DFT results

DFT (r2SCAN) gives the (10-11) facet of Sr₂IrO₄ (space group #189) an E_surf of 1.07 J/m^2. r2SCAN, from the Fermi surface gives Mg₁₅Ti₂O₁₄NF₄ (space group #164) an average Drude plasma frequency of 2.05 eV. hybrid DFT (HSE06) predicts that ZnAlSbTe (space group #25) has a calculated band gap of 1.34 eV. r2SCANh gives AgCuO₂ (space group #88) a calculated Eg (direct) of 1.08 eV, a crystal density of 7.24 g/cm3 and a signed distance to the hull of all other phases (positive above) of 61 meV per atom. DFT (r2SCAN) gives LuBiCl₆ (space group #38) a formation energy from the elements of -1.82 eV atom⁻¹. DFT (r2SCAN) predicts that SiO₂ (space group #12) has a formation energy from the elements of -2.73 eV atom⁻¹. As measured, SiO2 (phase not stated) has a formation enthalpy of -910.9 kJ/mol, or -3.147 eV/atom (298.15 K, solid). r2SCAN+rVV10 predicts that In₃GeO₆ (space group #206) has a minimum plasma energy over polarizations of 3.16 eV, an Ep,mid/Ep,max of the three principal plasma energies of 1, a total solar absorptance of a smooth, flat surface of 61 %, a light transmittance τv of a layer of thickness 10 nm under daylight illumination of 95 %, a LSPR quality factor −ε′/ε″ (λ = 633 nm) of 0.00 and a reflectivity at 633 nm of 2 %. r2SCAN's bands fitted to HSE06's (with spin-orbit coupling) gives BaGe₂As₂ (space group #105) (temperature: 900, bands: hse06, carriers: holes, doping: 19) a HSE06+SOC band gap of the bands used of 0.70 eV. r2SCAN+U predicts that LiNiO2 (space group P21/m) has a net spin moment of 0.00 μB per atom. DFT (r2SCAN) predicts that CuIn₄Se₆ (space group #1) has a net spin moment of 0.00 μB per atom. DFT (r2SCAN) predicts that Sc₈Hf₃TaN₁₂ (space group #12) has a formation energy from the elements of -2.10 eV atom⁻¹. DFT (r2SCAN) predicts that LuZn3Hf3F21 (space group C2/c) has a volume of 16.4 Å³/atom. DFT-PBEsol gives Cs₂Rb₂Se (space group #111) a net spin moment of 0.00 μB per atom. HSEsol gives Ba₃GaN₃ (space group #14) a calculated band gap of 2.23 eV. r2SCAN+U predicts that K₂FeO₃ (space group #60) has a bulk modulus K of 59 GPa. r2SCAN+U+rVV10 with independent particles and r2SCAN+U+rVV10's gap, at long wavelengths gives CaCuO₂ (space group #123) a long-wavelength birefringence in the independent-particle approximation of 0.740 and an independent-particle refractive index in the long-wavelength limit of 2.57.